DFT results

According to MS1, I substituting for Se in Sc4As3Se (space group Cmmm) (1 in 4) has a DOS within ~0.4 eV of E_F of 0.295 states/eV per atom. At the vdW-DF2 level, a neutral Pt antisite on the Ti site in TiPt2S2Se4 (space group #164) (cell size N_atoms = 36) (remark: doubtful: the average over energy may be far from the value at the Fermi level itself, and can even change the other way) shows a DOS within ~0.4 eV of E_F of 0.282 states/eV per atom.